WC run on NiCu5Al4 (Cm), (010) surface, 6.1 Å film (remark: doubtful: it includes the strain energy of another functional's geometry) finished: specific surface energy = 1.76 J m-2
DFT-LDA run on (101̄0)-oriented Zr₂Co₃Al surface (P6₃/mmc), film 8.7 angstroms in thickness (remark: doubtful: it includes the strain energy of another functional's geometry) finished: specific surface energy = 2.68 J m-2